## monoanion [Hf(C4H3O6)(OH)2(H2O)]⁻ in water solution, distorted octahedral, singlet, ligand bound by 1 alcohol O and 2 carboxyl O, protonated at alcohol O; ligand, in any protonation state: L-tartrate
ωB97M-V/SMD//B3LYP-D4 with no outer waters results
Wiberg bond order from Hf to the ligand's alcohol O: 0.72
lowest Wiberg bond order from Hf to the ligand's carboxyl O: 0.39
highest Wiberg bond order from Hf to the ligand's carboxyl O: 0.41
lowest Wiberg bond order from Hf to hydroxide: 0.84
highest Wiberg bond order from Hf to hydroxide: 0.86
Wiberg bond order from Hf to water: 0.35

## [Hf(C4H4O6)(H2O)6]²⁺(aq), square antiprismatic, singlet, ligand bound by 1 alcohol O and 1 carboxyl O, protonated at alcohol O and carboxyl O; ligand, in any protonation state: L-tartrate
ωB97M-V/SMD//B3LYP-D4 with no outer waters results
Wiberg bond order from Hf to the ligand's alcohol O: 0.81
Wiberg bond order from Hf to the ligand's carboxyl O: 0.51
lowest Wiberg bond order from Hf to water: 0.34
highest Wiberg bond order from Hf to water: 0.40